4H-SiC(000-1):H (1 ML H on the top C layer) after substitution of 9.2 H nm⁻² by Br, removal of one surface atom as CBr4(g), lateral cell area of 0.98 nm² by rev-vdW-DF2//r²SCAN+rVV10 (remark: not checked against measurements; a rebuilt layer, which a real surface needn't reach; an upper bound; on the hexagonally stacked one of this polytype's two terraces) -> removal energy (at the easiest site found, with any ligands taken from the surface) 7.82 eV
Cl-terminated Ge(100)-(2×1), one Cl per dimer atom, after substituting F for 1.6 Cl per nm², removal of one surface atom as GeF(g), lateral cell area of 1.28 nm² by rev-vdW-DF2//r²SCAN+rVV10 (remark: not checked against measurements; an upper bound) -> removal energy (at the easiest site found, with any ligands taken from the surface) 3.69 eV
(0001)-oriented GaN with NH2 (θ = 0.75) and NH3 (θ = 0.25) preadsorbed on separate top Ga atoms, plus HCl adsorbed at an areal density of 7.6 × 10¹⁴ cm⁻², removal of one surface atom as GaCl3(g), lateral cell area of 1.05 nm² by r²SCAN+rVV10 (remark: not checked against measurements; a rebuilt layer, which a real surface needn't reach; an upper bound; the polar slab has an unscreened field) -> removal energy (at the easiest site found, with any ligands taken from the surface) 4.05 eV
initially bare Si0.5Ge0.5(100)-p(2×2) with buckled dimers after adsorption of 13.1 O per nm², removal of one surface atom as SiO(g), lateral cell area of 1.23 nm² by rev-vdW-DF2//r²SCAN+rVV10 (remark: not checked against measurements; a rebuilt layer, which a real surface needn't reach; an upper bound; one random arrangement of the alloy) -> removal energy (at the easiest site found, with any ligands taken from the surface) 4.63 eV
initially bare monoclinic WO3(001), after replacing 5.5 O per nm² by 2 Cl each, removal of one surface atom as WO2Cl2(g), 1.08 nm² cell by HSE06//r²SCAN+rVV10 (remark: not checked against measurements; a rebuilt layer, which a real surface needn't reach; an upper bound) -> removal energy (at the easiest site found, with any ligands taken from the surface) 1.08 eV
initially bare GaAs(110), after adsorbing 4.4 O per nm², removal of one surface atom as Ga(g), 1.35 nm² cell by rev-vdW-DF2//r²SCAN+rVV10 (remark: not checked against measurements; a rebuilt layer, which a real surface needn't reach; an upper bound) -> removal energy (at the easiest site found, with any ligands taken from the surface) 4.84 eV
bare Al(100) following iodine adsorption, 0.8 × 10¹⁴ cm⁻² I added, removal of one surface atom as AlI(g), lateral cell area of 1.27 nm² by r²SCAN+rVV10 (remark: not checked against measurements; an upper bound) -> removal energy (at the easiest site found, with any ligands taken from the surface) 2.66 eV
7.8 HBr nm⁻² on initially bare Si(111) with the (2×2) adatom–rest-atom reconstruction, removal of one surface atom as SiBr4(g), lateral cell area of 1.53 nm² by rev-vdW-DF2//r²SCAN+rVV10 (remark: not checked against measurements; a rebuilt layer, which a real surface needn't reach; an upper bound) -> removal energy (at the easiest site found, with any ligands taken from the surface) 1.39 eV